Simulation summary

MgBeSe2 (space group I-42d) | r2SCAN | largest longitudinal piezoelectric stress constant: 0.09 C m⁻² | maximum longitudinal piezoelectric strain coefficient: 1.2 pC/N | largest shear component of the piezoelectric strain tensor: 4.7 pC/N | hydrostatic piezoelectric strain coefficient (magnitude): 0.0 pC/N | piezoelectric voltage constant g_33 maximized over crystal orientation: 18.5 mV m/N | maximum k_t²: 0.1 %
CdSiN2 (space group Pna21) | r2SCAN | largest longitudinal piezoelectric stress constant: 0.86 C m⁻² | maximum longitudinal piezoelectric strain coefficient: 3.6 pC/N | largest shear component of the piezoelectric strain tensor: 5.6 pC/N | hydrostatic piezoelectric strain coefficient (magnitude): 0.4 pC/N | piezoelectric voltage constant g_33 maximized over crystal orientation: 34.1 mV m/N | maximum k_t²: 1.9 %
LaZrF7 (space group P21) | r2SCAN | largest longitudinal piezoelectric stress constant: 0.24 C m⁻² | piezoelectric voltage constant g_33 maximized over crystal orientation: 102 mV m/N | maximum k_t²: 1.2 % | square of the largest thickness-shear coupling factor k: 0.8 % | maximum e_31,f of a clamped film: 0.11 C m⁻² | largest piezoelectric energy harvesting (PEH) figure of merit: 0.16 GPa
In3AlSb4 (space group I-42m) | r²SCAN+rVV10 and r²SCAN | largest longitudinal piezoelectric stress constant: 0.12 C m⁻² | maximum longitudinal piezoelectric strain coefficient: 1.8 pC/N | largest shear component of the piezoelectric strain tensor: 3.3 pC/N | hydrostatic piezoelectric strain coefficient (magnitude): 0.0 pC/N | piezoelectric voltage constant g_33 maximized over crystal orientation: 13.3 mV m/N | maximum k_t²: 0.1 %